DFT results

Tl$_{2}$OBr$_{2}$Cl$_{2}$ [I4/mmm] by r2SCAN+rVV10 → net moment 0.00 μB per atom
Hg$_{2}$GeS$_{4}$ [I$\bar{4}$] by r2SCAN+rVV10 → net moment 0.00 μB per atom
Ba5P3Cl [P63/mcm] by HSE06 → calculated least direct gap 1.08 eV
TaMo (B$_{2}$) for Mo richness = 0.15 by PBE → mean surface energy 2.67 J/m², spread of the work function 490 meV, mean surface stress 1.49 N/m
GaRe [P4/nmm], (0 0 1) surface by PBE → work function 3.05 eV
Pd3Pb2Te2 [Pmmn] by r²SCAN → net moment 0.00 μB per atom
RhLa$_{2}$ [I4/mcm] by PBE → energy of formation -0.47 eV per atom
Pa$_{2}$N$_{2}$Te [P$\bar{3}$m1] by r2SCAN+rVV10 → energy of formation -1.82 eV per atom